First-principles data

Within revPBE, a two-dimensional crystal of stannic selenide (+2.4% biaxial strain in its plane) (remark: without LO-TO splitting) is found to have a highest Γ-point phonon frequency of 234 cm-1.
titanium(IV) oxide (space group #137) was studied in DFT (LDA) (remark: without LO-TO splitting), where its highest Γ-point phonon frequency equals 701 cm-1. Measurements on TiO2 (rutile, P42/mnm) find a highest zone-centre phonon of 826 cm⁻¹ (Raman-active B2g mode).
Within SevenNet-l3i5 (machine-learned potential), ScIn$_3$O$_6$ (space group #146) (remark: without LO-TO splitting) is found to have a highest Γ-point phonon frequency of 583 cm-1.
Within EAM (force field), AlCu$_2$Co (space group #160) (remark: without LO-TO splitting) is found to have a highest Γ-point phonon frequency of 290 cm-1.